Compound  Symmetry  System  Functional  Remark  Result
NaCaIrH6  F-43m  -  evGW0  -  computed band gap 5.89 eV
GdB₂O₄(OH)  P2₁/c, no. 14  -  HSE06 hybrid DFT  -  computed band gap 6.83 eV
Y2Ge  P-62m  (11-21) surface  r2SCAN meta-GGA  -  surface energy 1.11 J/m2
V₃Ru₄Si  R-3m, no. 166  -  r2SCAN meta-GGA  -  net magnetic moment 0.21 μB/atom
PrSbO₄  P2₁/c, no. 14  -  HSE06 hybrid DFT  4f levels left out  computed band gap 4.13 eV
boron suboxide  R-3m, no. 166  -  HSE06 hybrid DFT  -  computed least direct gap 2.81 eV
InSb₃Se₆  P2₁/m, no. 11  -  r2SCAN meta-GGA  -  volume 28.9 Å³/atom
magnesium zirconate  R3c, no. 161  titanium-for-zirconium substitution (Ti_Zr)  r2SCAN, against HSE06's band edges  -  defect's donor level, below the conduction-band bottom 5.49 eV; defect's acceptor level, above the valence-band top 5.02 eV; defect's deepest level, from the nearer band edge 1.43 eV
Ca7Pt24GeO48  Cmm2  -  HSE06 hybrid DFT  -  formation energy -1.03 eV/atom
Ag₂CuSbSe₄  I-42m, no. 121  -  HSE06 hybrid DFT  -  computed band gap 0.00 eV
CuCrTeO₆(110)  P4₂nm, no. 102  -  r2SCAN+U  -  surface energy 0.74 J/m2
ordered PbTe₀.₅S₀.₅  R-3m, no. 166  -  HSE06 hybrid DFT  -  computed least direct gap 0.99 eV
La₂Ni₂Ag(041)  Cmmm, no. 65  NSP calculation  r2SCAN+rVV10  -  work function 2.78 eV
AuZnGa  F-43m, no. 216  neutral missing gallium atom (v_Ga), Ga-rich limit  r2SCAN meta-GGA  -  formation energy 1.28 eV
Zr₂N₂Se  P6₃/mmc, no. 194  -  HSE06 hybrid DFT  -  computed least direct gap 2.49 eV; computed band gap with spin-orbit coupling 1.13 eV
Ac₂SnTe  I4₁/amd, no. 141  neutral missing tin atom (v_Sn)  r2SCAN+rVV10  -  change of the net moment by a vacancy 0.00 μB